Computed values

formula & system & method & remark & shortest Zn–O bond length [Å] & largest bonded Zn–O distance [Å] & Zn(surface)-O(adsorbate) bond distance [Å] \\
\hline
amorphous InGaZnO4 surface at a coverage of 6.9 OH per nm² & surface Zn atom (bonded to 3 O, and to O of the adsorbate; 0.8 Å below the adsorbate-free surface's top heavy atom) beside intact adsorbed MoO2Cl2, coverage 0.86 per nm² & r2SCAN+rVV10 & one small patch, and a learned potential made the glass; the surface is metastable, as it has a lower form; partly dissociated, with a bond stretched by over 18%; at best metastable, as a reacted form is lower; a bond of the surface opens & 1.89 & 2.02 & 2.19 \\